First-principles data

1. HfNiAl in P-62m: HSE06 DOS within ~0.4 eV of E$_F$ 0.288 states/eV per atom
2. ZnGeAs2 in P-4m2, Sn substituting for Ge, 1 in 8: r²SCAN DOS within ~0.4 eV of E$_F$ 0.050 states/eV per atom
3. orthorhombic TiW$_2$MoAl$_{12}$ in Pmm2, #25: GGA-PBEsol DOS within ~0.4 eV of E$_F$ 0.420 states/eV per atom
4. orthorhombic TaNb$_7$N$_5$ in Amm2, #38: optPBE-vdW DOS within ~0.4 eV of E$_F$ 0.539 states/eV per atom
5. orthorhombic Nb$_2$TiVO$_8$ in Cmmm, #65: AM05 DOS within ~0.4 eV of E$_F$ 0.467 states/eV per atom, spin polarization near the Fermi level 58.63 %, max. atomic spin moment m$_s$ 1.880 Bohr magnetons
6. hexagonal Mn$_2$Ge in P6$_3$/mmc, #194: HSE03 DOS within ~0.4 eV of E$_F$ 0.604 states/eV per atom, spin polarization near the Fermi level -52.56 %, max. atomic spin moment m$_s$ 4.237 Bohr magnetons
7. monoclinic Y$_2$Mn$_2$Ga$_2$B in C2/m, #12: TASK DOS within ~0.4 eV of E$_F$ 0.553 states/eV per atom
8. Sc3HfAl8 in R3m, Mg substituting for Sc (next to 12 Al, 1 Hf and 3 Sc), 1 in 12: GGA-PBEsol DOS within ~0.4 eV of E$_F$ 0.507 states/eV per atom